A molybdenum-for-yttrium substitution (Mo_{Y}) in A-type O3Y2 (1 in 12) was studied in HSE06 hybrid DFT (remark: doubtful: two programs disagree under PBEsol), where its largest single-site spin moment (m_max) equals 2.472 μ_B.

A rhodium-for-tantalum substitution (Rh_{Ta}) in double perovskite AlO6Sr2Ta (1 in 4) was studied in r2SCAN meta-GGA, where its total spin moment per cell equals 2 μ_B and its largest single-site spin moment (m_max) equals 0.945 μ_B.

Within r2SCAN meta-GGA, a selenium-for-zinc substitution (Se_{Zn}) in ilmenite-type O3TiZn (R-3, no. 148) (1 in 8) is found to have a substitution energy of 5.2 eV.

Within DFT (PBEsol), a silicon-for-aluminum substitution (Si_{Al}) in AlFe2Zn (P4/mmm, no. 123) (1 in 8) is found to have a unit-cell edge length a of 3.623 Å, a lattice constant c of 3.658 Å, an average distance from the dopant site to its 12 nearest neighbors of 2.541 Å and a relative change in mean atomic volume of -0.748 %.

InAl3P3As (Pm) was studied in GFN1-xTB (tight binding), where its Voigt–Reuss–Hill shear modulus equals 28.72 GPa, its VRH-averaged elastic modulus E equals 75.45 GPa, its Voigt-Reuss-Hill Poisson ratio ν_VRH equals 0.314, its calculated Vickers hardness (empirical relation) equals 4.337 GPa, its vL (polycrystal) equals 5.628 km s⁻¹ and its shear sound speed (polycrystalline) equals 2.933 km s⁻¹.

SrAgBiSe3 (P21/m) was studied in rev-vdW-DF2, where its theoretical lowest direct bandgap equals 0.747 eV.

A zirconium-for-scandium substitution (Zr_{Sc}) (next to 1 Co and 7 Ir) in CoIr2Sc3 (P-3m1, no. 164) (16.7% Zr) was studied in MN15-L, where its electronic density of states near the Fermi level (within about 0.4 eV) equals 0.288 states/eV per atom, its total spin moment per cell equals 1.315 μ_B and its largest single-site spin moment (m_max) equals 1.690 μ_B.

Sr3Co2O4Cl2 (I4/mmm) was studied in DFT-LDA, where its electronic density of states near the Fermi level (within about 0.4 eV) equals 0.593 states/eV per atom, its degree of spin polarisation around EF equals -76.36 % and its largest single-site spin moment (m_max) equals 1.834 μ_B.

Within HSE06 hybrid DFT, CGe3Si6 (Imm2, no. 44) (remark: doubtful: the average over energy may be far from the value at the Fermi level itself, and can even change the other way) is found to have an electronic density of states near the Fermi level (within about 0.4 eV) of 0.025 states/eV per atom.

Ru substituting for Ge in In2Ge2O7 (Fd-3m) (1 in 8) was studied in DD-r²SCANH (remark: doubtful: differences from other cells or methods may come from unequal k-meshes, smearings or other settings), where its largest single-site spin moment (m_max) equals 1.417 μ_B.

A B substitutional on Zn in orthorhombic ZnSiN2 (Pna21, No. 33) (1-in-8 replacement) was studied in r2SCAN meta-GGA, where its total spin moment per cell equals 1 μ_B and its largest single-site spin moment (m_max) equals 0.089 μ_B.

B substituting for C (next to 6 Nb) in TiNb5C2N4 (P1) (1 in 8) was studied in HSE06 hybrid DFT, where its electronic density of states near the Fermi level (within about 0.4 eV) equals 0.297 states/eV per atom.

AgAl2Cu4 (I4/mmm, no. 139) was studied in vdW-DF2, where its electronic density of states near the Fermi level (within about 0.2 eV) equals 0.249 states/eV per atom.

Within HSE06 hybrid DFT, a neutral gallium monovacancy (V_{Ga}) (site 2 of 3) in AgGa4Ir3La2 (P-4m2, no. 115) (30-atom cell) is found to have an electronic density of states near the Fermi level (within about 0.4 eV) of 0.523 states/eV per atom.

Within DFT (PBEsol), Ti5Mo3 (Pmm2) is found to have a V/N of 16 A^3/atom.

Na2ScCrSe4 (P2/m) was studied in r2SCAN meta-GGA, where its largest single-site spin moment (m_max) equals 3.091 μ_B.

A neutral titanium monovacancy (V_{Ti}) (site 1 of 2) in CMoTi (R3m, no. 160) (24-atom cell, from the pure elements) was studied in DFT-LDA (remark: doubtful: it includes the strain energy of another functional's geometry), where its energy of formation equals 4.6 eV.

Within r2SCAN meta-GGA, zinc at a substitutional site (Zn_{Au}) in body-centered cubic Au (1 in 54) (remark: doubtful) is found to have an electronic density of states near the Fermi level (within about 0.4 eV) of 0.297 states/eV per atom.

Mo3S7SnTe (P3m1, no. 156) was studied in r²SCAN+rVV10, where its ΔHf equals -0.7 eV/atom.

A cadmium-for-yttrium substitution (Cd_{Y}) in CuS3SrY (Cmcm, no. 63) (1 in 6) was studied in HSE06 hybrid DFT (remark: doubtful: it includes the strain energy of another functional's geometry), where its substitution energy equals 6.1 eV.

Within r2SCAN meta-GGA, a neutral hydrogen monovacancy (V_{H}) in Ba2H2Se (P-3m1, no. 164) (30-atom cell) is found to have a total spin moment per cell of 1 μ_B and a largest single-site spin moment (m_max) of 0.040 μ_B.

MoNbSi (Pnma, no. 62) was studied in PET-MAD-S 1.6 (machine-learned potential), where its V/N equals 16 A^3/atom.

Nb3WMo8 (Immm) was studied in DFT (PBEsol), where its ΔHf equals -0.1 eV/atom.

Mg2Cd2S3Te (P3m1) was studied in PET-OMat-S (machine-learned potential), where its K0 equals 46 GPa.